Simulation summary

Task: estimate the hybrid DFT (HSE06) result for the (101) surface of Nb5W4Mo (No. 123) (12.6 Å slab) (remark: doubtful: it includes the strain energy of another functional's geometry).
Answer: surface energy 3.4 J/m2

Q: What does r2SCAN+rVV10 give for the (001) surface of WCr (No. 74) (4.3 Å slab)?
A: The surface energy is 3.6 J/m2.

Q: What does DFT (PBEsol) give for the (100) surface of Ag2B2SSe3 (No. 5) (13.5 Å slab)?
A: The surface energy is 0.5 J/m2.

Q: What does MACE-MPA-0 (machine-learned potential) give for the (100) surface of MgSeO4 (I-4) (8.1 Å film)?
A: The surface energy is 0.3 J/m2.

Q: What does PET-OMAD-S (machine-learned potential) give for the (100) surface of MgTi2Pt2 (No. 127) (11.3 Å slab)?
A: The surface energy is 2.1 J/m2.

Task: estimate the hybrid DFT (HSE06) result for the (110) surface of In2PAs (P4/mmm) (8.3 Å film) (remark: doubtful: it includes the strain energy of another functional's geometry).
Answer: surface energy 0.4 J/m2